Crystal & System & Theory & Remark & Energy of the lowest-energy bound state located relative to the separated reactants [eV] & E(separated products) − E(most strongly bound state found) [eV] \\
\hline
ScF3(100) surface at a six-coordinate site & ligand transfer F* + TiCl4 → Cl* + TiFCl3, which hands Cl to a top Sc atom (originally bonded to 6 F), 1.62 nm² cell & HSE06-D3(BJ)//r2SCAN+rVV10 & not checked against measurements & -1.74 & 1.64 \\
fluorinated (0001)-oriented alpha-phase Al2O3, fluorine areal density 10.2×10¹⁴ cm⁻² & ligand transfer F* + Al(C2H5)3 → C2H5* + AlF(C2H5)2, which hands C2H5 to a top Al atom (originally bonded to 2 O and 2 F), 1.37 nm² cell & RPBE//r2SCAN+rVV10 & not checked against measurements; the starting site has a lower form & -1.10 & 0.76 \\
amorphous HfF4 & ligand transfer F* + Ga(CH3)3 → CH3* + GaF(CH3)2, which hands CH3 to a top Hf atom (originally bonded to 6 F), 1.39 nm² cell & r2SCAN+rVV10 & not checked against measurements; one site of one small amorphous model & -1.13 & 2.11 \\
fluorinated β-Ga2O3(010) with 11.6 F/nm² & ligand transfer F* + TiBr4 → Br* + TiFBr3, which hands Br to a top Ga atom (originally bonded to 3 F and 2 O), 1.37 nm² cell & RPBE//r2SCAN+rVV10 & not checked against measurements; the surface is metastable, as it has a lower form & -0.58 & -0.03 \\